Calculated properties

At the rev-vdW-DF2 level, an ordered monolayer of the thiol C12H23F3S (R-SH → RS* + H*, R = 12,12,12-trifluorododecyl, H* on a surface anion) on bare ZnO(10-10) in the wurtzite structure (grafting density 3.98 molecules/nm², 2 per simulation cell) (remark: this kind of calculation missed its lab check; such tilts were far too large) shows a mean tilt of the tails from the surface normal of 46 degrees. At the rev-vdW-DF2 level, an ordered monolayer of the alcohol C10H5F17O (R-OH → RO* + ½ H2, R = 1H,1H,2H,2H-perfluorodecyl) on clean RuAl(110) surface (grafting density 3.19 molecules/nm², 2 per simulation cell) (remark: this kind of calculation missed its lab check; r2SCAN+rVV10's magnetism here may be an artefact; such tilts were far too large) shows a mean tilt of the tails from the surface normal of 39 degrees. According to rev-vdW-DF2, an ordered monolayer of the alcohol C12H26O (R-OH → RO* + ½ H2, R = dodecyl) on Cu(100) (clean surface) (grafting density 4.51 molecules/nm², 2 per simulation cell) (remark: this kind of calculation missed its lab check; such tilts were far too large) has a mean tilt of the tails from the surface normal of 36.5 degrees. According to rev-vdW-DF2, an ordered monolayer of the thiol C6H6S (R-SH → RS* + ½ H2, R = phenyl) on Rh(111) (clean surface) (grafting density 4.02 molecules/nm², 2 per simulation cell) (remark: this kind of calculation missed its lab check; such tilts were far too large; a ring has leant over, and binds through its carbons) has a mean tilt of the tails from the surface normal of 44.5 degrees. According to rev-vdW-DF2, an ordered monolayer of the carboxylic acid C12H24O3 (R-COOH → RCOO* + H*, R = 11-hydroxyundecyl, H* on a surface anion) on bare AlN(10-10) (2.59 molecules per nm², 2 per cell) (remark: this kind of calculation missed its lab check; such tilts were far too large) has a mean tilt of the tails from the surface normal of 64.5 degrees. According to rev-vdW-DF2, an ordered monolayer of the carboxylic acid C5H10O2 (R-COOH → RCOO* + H*, R = butyl, H* on a surface anion) on unpassivated (110) face of rutile-structured TiO2 (grafting density 3.49 molecules/nm², 2 per simulation cell) (remark: this kind of calculation missed its lab check; sensitive to the slab's thickness; such tilts were far too large; protons moved, so the layer isn't quite the equation's product) has a mean tilt of the tails from the surface normal of 67.5 degrees. According to rev-vdW-DF2, an ordered monolayer of the phosphonic acid C12H27O3P (R-PO(OH)2 → RPO3H* + H*, R = dodecyl, H* on a surface anion) on bare tetragonal SrTiO3(001), TiO2-ended (grafting density 4.95 molecules/nm², 3 per simulation cell) (remark: this kind of calculation missed its lab check; such tilts were far too large; a proton has passed between the heads, so the equation gives their average form) has a mean tilt of the tails from the surface normal of 30.3 degrees. According to rev-vdW-DF2, an ordered monolayer of the alkene C8H8 (Ge-H* + R-CH=CH2 → Ge-CH2CH2R*, R = phenyl) on (111)-oriented germanium passivated with one hydrogen atom on each topmost atom (grafting density 4.81 molecules/nm², 2 per simulation cell) (remark: this kind of calculation missed its lab check; such tilts were far too large) has a mean tilt of the tails from the surface normal of 7.5 degrees. At the rev-vdW-DF2 level, an ordered monolayer of the thiol C8H18S (R-SH → RS* + H*, R = octyl, H* on a surface anion) on clean RuO2(110) surface (grafting density 5.1 molecules/nm², 2 per simulation cell) (remark: this kind of calculation missed its lab check; r2SCAN+rVV10's magnetism here may be an artefact; such tilts were far too large; a packing that reacted further is lower, so the layer may not last; without spin, though the layer may be magnetic) shows a mean tilt of the tails from the surface normal of 3 degrees. According to rev-vdW-DF2, an ordered monolayer of the thiol C8H18S (R-SH → RS* + ½ H2, R = octyl) on bare θ-TaN(0001), ending in Ta (3.84 molecules per nm², 2 per cell) (remark: this kind of calculation missed its lab check; such tilts were far too large) has a mean tilt of the tails from the surface normal of 46 degrees. At the rev-vdW-DF2 level, an ordered monolayer of the alcohol C10H5F17O (R-OH → RO* + ½ H2, R = 1H,1H,2H,2H-perfluorodecyl) on bare TiN(100) (3.74 molecules per nm², 2 per cell) (remark: this kind of calculation missed its lab check; such tilts were far too large) shows a mean tilt of the tails from the surface normal of 26.5 degrees. According to rev-vdW-DF2, an ordered monolayer of the thiol C6HF5S (R-SH → RS* + ½ H2, R = pentafluorophenyl) on bare Ag(111) (3.97 molecules per nm², 2 per cell) (remark: this kind of calculation missed its lab check; without the metal adatoms that real thiolates bind; such tilts were far too large) has a mean tilt of the tails from the surface normal of 23.5 degrees. At the rev-vdW-DF2 level, an ordered monolayer of the sulfonic acid C6H6O3S (R-SO3H → RSO3* + ½ H2, R = phenyl) on Mo(110) (clean surface) (grafting density 4.77 molecules/nm², 2 per simulation cell) (remark: this kind of calculation missed its lab check; such tilts were far too large) shows a mean tilt of the tails from the surface normal of 4 degrees. According to rev-vdW-DF2, an ordered monolayer of the amine C8H19N (R-NH2 → RNH2*, R = octyl) on bare Pt(111) (4.28 molecules per nm², 2 per cell) (remark: this kind of calculation missed its lab check; such tilts were far too large) has a mean tilt of the tails from the surface normal of 41.5 degrees. At the rev-vdW-DF2 level, an ordered monolayer of the alcohol C4H10O (R-OH → RO* + H*, R = butyl, H* on a surface anion) on unpassivated (0001) face of hexagonal La2O3 (grafting density 3.74 molecules/nm², 2 per simulation cell) (remark: this kind of calculation missed its lab check; such tilts were far too large; includes a rearrangement of the surface) shows a mean tilt of the tails from the surface normal of 45 degrees. At the rev-vdW-DF2 level, an ordered monolayer of the phosphonic acid C7H9O3P (R-PO(OH)2 → RPO3H* + H*, R = benzyl, H* on a surface anion) on bare monoclinic HfO2(001) (3.79 molecules per nm², 2 per cell) (remark: this kind of calculation missed its lab check; such tilts were far too large; includes a rearrangement of the surface) shows a mean tilt of the tails from the surface normal of 36 degrees. According to rev-vdW-DF2, an ordered monolayer of the phosphonic acid C6H2F5O3P (R-PO(OH)2 → RPO3H* + H*, R = pentafluorophenyl, H* on a surface anion) on clean GaN(10-10) surface (grafting density 4.06 molecules/nm², 2 per simulation cell) (remark: this kind of calculation missed its lab check; such tilts were far too large; protons moved, so the layer isn't quite the equation's product) has a mean tilt of the tails from the surface normal of 22.5 degrees.